When the β-AlGaO3/β-Al0.5In0.25Ga1.25O3 heterojunction, coherently strained to (−201)-oriented β-Ga2O3 is calculated with a dielectric-dependent hybrid + spin-orbit coupling, the electron barrier from the first layer into the second is -0.522 eV, the theoretical first layer's gap is 6.054 eV and the theoretical second layer's gap is 5.183 eV.
When the In0.125Al0.5Ga0.375As/GaAs heterojunction, coherently strained to (001)-oriented GaAs is calculated with HSE06 + spin-orbit coupling, the electron barrier from the first layer into the second is -0.310 eV, the hole barrier from the first layer into the second is -0.239 eV, the theoretical first layer's gap is 1.853 eV and the theoretical second layer's gap is 1.304 eV.
When the In0.625Ga0.375As0.6875P0.3125/InAlAs (37.5% In) heterojunction, coherently strained to (001)-oriented InP is calculated with HSE06 + spin-orbit coupling, the electron barrier from the first layer into the second is 0.609 eV, the hole barrier from the first layer into the second is 0.192 eV, the theoretical first layer's gap is 0.810 eV and the theoretical second layer's gap is 1.611 eV.
When the KNbO3/PbTi0.25Ge0.75O3 heterojunction, coherently strained to (001)-oriented SrTiO3 is calculated with a dielectric-dependent hybrid + spin-orbit coupling (remark: this method failed a lab check: barrier for electrons), the electron barrier from the first layer into the second is 0.655 eV.
When the Sr0.5Pb0.5Zr0.75Ti0.25O3/CaZr0.75Hf0.25O3 heterojunction, coherently strained to (001)-oriented Sr0.5Pb0.5Zr0.75Ti0.25O3 is calculated with a dielectric-dependent hybrid + spin-orbit coupling (remark: this method failed a lab check: barrier for electrons), the electron barrier from the first layer into the second is 1.526 eV.
When the InAsP (31.25% P)/InAs heterojunction, coherently strained to (001)-oriented AlSb is calculated with HSE06 + spin-orbit coupling, the electron barrier from the first layer into the second is -0.141 eV, the hole barrier from the first layer into the second is -0.055 eV, the theoretical first layer's gap is 0.371 eV and the theoretical second layer's gap is 0.175 eV.
We ran HSE06 + spin-orbit coupling on In0.5Al0.375Ga0.125As/AlAs0.125Sb0.875 on InAs0.625P0.375(001) and found that its electron barrier from the first layer into the second is 0.771 eV, its hole barrier from the first layer into the second is -0.342 eV, its theoretical first layer's gap is 0.951 eV and its theoretical second layer's gap is 1.380 eV.
We ran a dielectric-dependent hybrid + spin-orbit coupling on the SrHfO3/KNbO3 heterojunction, coherently strained to (001)-oriented Sr0.5Pb0.5HfO3 (remark: this method failed a lab check: barrier for electrons) and found that its electron barrier from the first layer into the second is -2.986 eV.